DFT results

## Ca₃Pt₂Ga₉ in No. 12, point defect Ta_{Ca} (16-fold site), 1 in 6
DFT-HSE06 results
ΔE_sub: 3.21 eV

## C15 TaV₂, point defect Na_{Ta}, 1 in 8
PET-OMAD-S (machine-learned potential) results
ΔE_sub: 4.14 eV

## Mg₄STe₃ in No. 31, point defect O_{S}, 1 in 4
TM results
remark: doubtful: it includes the strain energy of another functional's geometry
ΔE_sub: -1.67 eV

## In₂GaAl₃As₆ in No. 156, point defect B_{In} (site 2 of 2), 1 in 8
DFT-r2SCAN results
ΔE_sub: 1.57 eV